DFT results

- orthorhombic potassium ferrite in Pbca, No. 61: r2SCAN+U minimum Fe–O interatomic distance 1.86 Å, minimum K–O interatomic distance 2.63 Å
- tetragonal ScZr₂P₂ in P4/mbm, No. 127: r²SCAN minimum Zr–P interatomic distance 2.69 Å, minimum Sc–P interatomic distance 2.73 Å
- orthorhombic La₂Mg₄PdAu in Amm2, No. 38: r²SCAN minimum Mg–Pd interatomic distance 2.81 Å, minimum Mg–Au interatomic distance 2.83 Å, minimum La–Pd interatomic distance 2.94 Å, minimum La–Au interatomic distance 3.04 Å
- Sr2Ag3Sn6 in P-62m: r²SCAN minimum Ag–Sn interatomic distance 2.72 Å, minimum Sr–Sn interatomic distance 3.50 Å
- YFeF5 in C2/c: r2SCAN+U minimum Fe–F interatomic distance 1.98 Å, minimum Y–F interatomic distance 2.15 Å
- triclinic Ce₇CoBr₁₂ in P1, No. 1: r2SCAN+rVV10 minimum Ce–Co interatomic distance 2.68 Å, minimum Ce–Br interatomic distance 2.99 Å
- monoclinic Pb₂VOF₆ in C2/c, No. 15: r2SCAN+U minimum V–O interatomic distance 1.62 Å, minimum V–F interatomic distance 1.88 Å, minimum Pb–F interatomic distance 2.37 Å
- hexagonal ZrCoGa in P-62m, No. 189: r²SCAN minimum Co–Ga interatomic distance 2.48 Å, minimum Zr–Co interatomic distance 2.70 Å
- BaAu6Ga in R-3m: r²SCAN minimum Au–Ga interatomic distance 2.54 Å, minimum Ba–Au interatomic distance 3.41 Å
- tetragonal Li₂MnF₄ in P4₃22, No. 95: r2SCAN+U minimum Li–F interatomic distance 1.89 Å, minimum Mn–F interatomic distance 2.07 Å
- tetragonal KAcSnBr₆ in P4₂nm, No. 102: r2SCAN+rVV10 minimum Sn–Br interatomic distance 2.95 Å, minimum Ac–Br interatomic distance 3.03 Å, minimum K–Br interatomic distance 3.16 Å
- type-I clathrate tin in Pm-3n, No. 223: r²SCAN NN Sn–Sn separation 2.82 Å
- monoclinic Y₄V₂Zn₃C₃ in C2/c, No. 15: r²SCAN minimum V–C interatomic distance 1.97 Å, NN Zn–Zn separation 2.42 Å, minimum Y–C interatomic distance 2.47 Å
- monoclinic Ba₃Al₂Se₆ in C2/c, No. 15: r2SCAN+rVV10 minimum Al–Se interatomic distance 2.35 Å, minimum Ba–Se interatomic distance 3.22 Å
- orthorhombic Gd₂YMg₃Rh₂Pd in Amm2, No. 38: r²SCAN minimum Mg–Pd interatomic distance 2.70 Å, minimum Mg–Rh interatomic distance 2.83 Å, minimum Gd–Rh interatomic distance 2.99 Å, minimum Y–Rh interatomic distance 3.00 Å
- orthorhombic Y₃CoZn₂ in Pnma, No. 62: r²SCAN minimum Co–Zn interatomic distance 2.40 Å, minimum Y–Co interatomic distance 2.89 Å, minimum Y–Zn interatomic distance 2.97 Å